β-carborundum, magnesium substitutional on silicon (Mg_Si), 3C stacking, S = 1 center with charge 0, roughly C_3v-symmetric by PBEsol on HSE06 geometries (remark: such values missed their lab check; not corrected for spin contamination) => zero-field splitting D (spin-spin part only) 1291 MHz, size of the zero-field splitting E (spin-spin part only) 0.00 MHz
adsorbate-free Mo(110) surface, ordered monolayer of the sulfonic acid C10H5F17O3S (R-SO3H → RSO3* + ½ H2, R = 1H,1H,2H,2H-perfluorodecyl), 2.86 molecules/nm², 1 per cell by rev-vdW-DF2 (remark: this kind of calculation missed its lab check; such changes were mostly too negative) => change in work function on coating -1.58 eV
monoclinic gallium sesquioxide, zirconium substitutional on gallium paired with an oxygen interstitial (Zr_Ga–Oᵢ), charge 0, spin 1/2, on the Ga site with 6 O at a mean 2.00 Å, about C1 symmetry, nucleus: Ga with 6 O at 1.86 to 2.18 Å, 3.35 Å from the atom with the most spin by hybrid DFT (HSE06) (remark: this charge is never the stable one) => quadrupole coupling eQVzz/h of ⁶⁹Ga -25.2 MHz, field-gradient asymmetry η 0.24, net spin on the atom (in its Voronoi cell) -0.002 electrons, net s spin on the atom (in its PAW sphere) -0.002 electrons, net p spin on the atom (in its PAW sphere) -0.002 electrons, net d spin on the atom (in its PAW sphere) 0.001 electrons
amorphous GaZnO_x (Ga/Zn = 1/1), O atom (bonded to 2 Ga and 1 Zn; 3.18 Å from the defect) at an O vacancy (charge 0; the missing O was bonded to 2 Ga and 1 Zn; nearest metals Ga at 1.7 Å, Zn at 1.9 Å, Ga at 2.9 Å, Ga at 3.0 Å and Ga at 3.6 Å) by LAK on r2SCAN geometries (remark: such values missed their lab check; a learned potential made the glass; includes a lasting rearrangement of the glass) => quadrupole coupling C_Q of ¹⁷O 4.18 MHz
HfZrO4 (Pc), Al on Hf's site next to Ta on Hf's site, polar orthorhombic phase, Hf and Zr in alternate (001) planes, charge +1, spin 1/2, about C1 symmetry, nucleus: Zr with 7 O at 2.01 to 2.37 Å, 2.37 Å from the atom with the most spin by r2SCAN on HSE06 geometries => quadrupole coupling eQVzz/h of ⁹¹Zr -47.3 MHz, net spin on the atom (in its Voronoi cell) -0.007 electrons
abstraction TiCl₄(g) + GeH₃(g) → TiCl₃(g) + GeH₃Cl(g) by ωB97M-V//ωB97X-D3(BJ) (remark: this method missed its lab check on transition metals' reaction enthalpies) => reaction enthalpy at 298 K -62.2 kJ/mol, Gibbs energy of reaction at 100 °C and 1 bar -68.5 kJ/mol, Gibbs energy of reaction at 200 °C and 1 bar -69.8 kJ/mol, Gibbs energy of reaction at 300 °C and 1 bar -71.1 kJ/mol, Gibbs energy of reaction at 400 °C and 1 bar -72.2 kJ/mol
second intermediate in the aqueous cleavage of the Si-H bond of SiH(NH2)2-H (a cluster model of hydrogen-rich nitride or polysilazane) by HF2⁻, 3 further explicit waters, etchant at 1 mol/L, associative path; at this point: adduct by B3LYP-D4/C-PCM => Si-H distance (bond to the leaving group) 1.524 Å
bare (10-10) surface of GaN, band of the antisymmetric Ga-N stretch of N bonded to three Ga and Hf (mixed with the motion of the slab's own bonds; Ga-N stretch of N bonded to three Ga and Hf; the 2nd highest in wavenumber of 3 such; 2 modes per cell) at the reacting site after the step HfCl4 → HfCl3* + Cl*, simulation cell of 1.0 nm² by r2SCAN+rVV10 (remark: not checked against measurements; the product may have lower forms) => infrared intensity (per cell, field normal to the surface) 5.8 km/mol
N_O near the a-Al₂O₃/a-InGa₃Zn₂O₈ interface, site with 2 Al and 1 Ga neighbors in amorphous Al₂O₃, 1.8 Å away from interface 1 by DFT (r2SCAN) (remark: one site in one model; a metastable level in HSE06; the glass itself may hold the carrier; includes a wider rearrangement of the stack; the same calculation in HSE06 missed its lab check) => transition level above valence band of amorphous InGa3Zn2O8 (+2/0) 0.87 eV
monoclinic HfO2 (P21/c), C on O's site next to Si on Hf's site, on the O site with 4 Hf neighbours at a mean 2.20 Å, net spin 0 μB at charge +2 and 1 μB at charge +1, in a metastable form at charge +2 by DFT (r2SCAN) (remark: it has rearranged away from the named sites; one charge is never the lowest (negative U); this method missed its lab check) => transition level above valence band (+2/+1) 1.58 eV, transition level below conduction band (+2/+1) 3.01 eV
bare W(110), Ti atom (in Cl3Ti; bonded to 3 Cl, and to 4 W of the surface) of the adsorbed product of the step TiCl4 → TiCl3* + Cl*, coverage 0.88 per nm² by RPBE ΔSCF on r2SCAN+rVV10 geometries (remark: not checked against measurements; the product may have lower forms; less sure for a transition metal in a compound) => core-level Ti 2p3/2 binding-energy shift (relative to Ti bonded to 4 Cl in gaseous TiCl4, after adding the adsorbate-free surface's work function) -5.25 eV
atomic O adsorbed on Ru(0001) precovered with 1.3 cod per nm², 1.59 nm² cell, cod: 1,5-cyclooctadiene by optB88-vdW//rev-vdW-DF2 (remark: the same calculation in rev-vdW-DF2 missed its lab check on clean surfaces; the clean surface's cell may differ in width) => change in adsorption energy from the clean surface (positive if weaker) -0.04 eV
Si₂H₆ adsorbed on an IrSi(011) slab (axes b < a < c), Si-terminated and precovered with 5.1 F per nm², A = 1.57 nm² by RPBE//rev-vdW-DF2 (remark: the same calculation in rev-vdW-DF2 missed its lab check on clean surfaces; an adsorbed state may be short-lived; it may split as it lands) => adsorption energy (negative if bound) 0.27 eV
bare Ge(100), with buckled dimers (p(2×2)), band of the N-C stretch of CH3 bonded to N (mixed with the C-C stretch of CH3 bonded to C; the 3rd highest in wavenumber of 3 such; 3 modes per cell) at the reacting site after the step Hf(NEtMe)4 → Hf(NEtMe)3* + NEtMe*, 1.3 nm² cell by r2SCAN+rVV10 (remark: the product may have lower forms) => mean length of the stretching bonds 1.471 Å, Cartesian force constant between the bond's two atoms (along the bond) 17.8 eV/Å², share of the named motion in the band 51 %
amorphous 1:4:1 indium-gallium-zinc oxide, O atom (bonded to 2 Ga and 1 Zn; 3.44 Å from the defect) at interstitial H (charge -1; as a hydroxyl; nearest metals Ga at 2.4 Å, Zn at 2.4 Å, Ga at 2.5 Å, Ga at 2.5 Å and In at 2.8 Å) by LAK on r2SCAN geometries (remark: such values missed their lab check; a learned potential made the glass; metals trap two of the electrons, and in HSE06 such forms are almost never as stable as charge +1) => quadrupole coupling C_Q of ¹⁷O 4.95 MHz
fully strained Si₀.₅Ge₀.₅ on Si(001), Si atom (bonded to 2 Si at 2.37 to 2.50 Å and 1 Ge at 2.41 Å; 1.9 Å from the defect's centre; 3.5 Å into the Si0.5Ge0.5 from the interface) at a Si vacancy (charge -1; spin moment 1 μB; 4.9 Å into the Si0.5Ge0.5 from the interface) in a stack by hybrid DFT (HSE06) (remark: one small model of the interface) => intrinsic-atomic-orbital (IAO) charge of Si (ground state) 0.04 e